DFT results

- La2YRhPd2Sn3 (Amm2): MACE-MPA-0 (machine-learned potential) Hill shear modulus 34.63 GPa, E_Hill 91.01 GPa, ν_H 0.314, longitudinal acoustic velocity (polycrystalline average) 3.959 km s⁻¹, transverse elastic wave velocity in the polycrystal 2.062 km s⁻¹, Debye temperature derived from elastic moduli 239.7 K
- MnAu3 (P63/mmc), (0001) surface, film thickness 7.0 Å: PBEsol+DMFT (remark: not the ground state) largest long-lived d-shell local moment in the paramagnetic state 4.057 μ_B, max. d-shell μ_inst 4.120 μ_B
- K2NaSbCl6 (R3), Sr at the K position (site 2 of 2), 1 of 8 replaced: OFR2 (remark: doubtful: it includes the strain energy of another functional's geometry) substitutional energy -0.08 eV
- ZrS2, (001) film, about 13 Å thick: DFT-r2SCAN electron affinity 5.33 eV
- ordered In0.6Al0.3Ga0.1P0.2As0.8 (C2): DFT-r2SCAN enthalpy of formation -0.46 eV atom⁻¹
- Mg3Y3Pt2Al (P-62m), (10-10) surface, film thickness 19.3 Å: rVV10 (remark: doubtful) mean density of states in a window of roughly ±0.2 eV centred on E_F 0.752 states/eV per atom
- zinc oxide (ZnO) (Pnma), (100) surface, film thickness 8.5 Å: DFT-HSE06 ionization potential 6.70 eV; vs experiment: ZnO (P63mc): ionisation energy 7.82 eV (photothreshold)
- NiAu3 (P4/mmm): r2SCAN+SOC (remark: doubtful: the average over energy may be far from the value at the Fermi level itself, and can even change the other way) mean density of states in a window of roughly ±0.4 eV centred on E_F 0.848 states/eV per atom
- YWN3 (C2/m), (010) surface, 7.1 Å film: DFT-r2SCAN electron affinity 3.57 eV
- Nb2CoSi2 (C2/m), Pt at the Co position, 1 of 6 replaced: DFT-HSE06 (remark: doubtful: it includes the strain energy of another functional's geometry) substitutional energy -0.60 eV
- Y3Pd2Ga (P4/mmm), La substituting for Y (8-fold site), 1 in 12: DFT-PBEsol mean density of states in a window of roughly ±0.4 eV centred on E_F 0.639 states/eV per atom
- Sr2MnO3Cl (P4/nmm), (100) surface, film thickness 5.8 Å: DFT-r2SCAN theoretical band gap E_g 0.19 eV